First-principles data

Within r2SCAN+U+rVV10, PbMnZrO<sub>5</sub> in No. 156 (remark: the magnetic order is undecided) is found to have a maximum atomic magnetic moment μ<sub>max</sub> of 2.58 Bohr magnetons, a magnetic polarization J of 0.00 T, a magnitude of the spin polarization at the Fermi level of 0.00 % and a ferromagnetic stabilization energy relative to the lowest competing magnetic order of -7 meV per magnetic atom.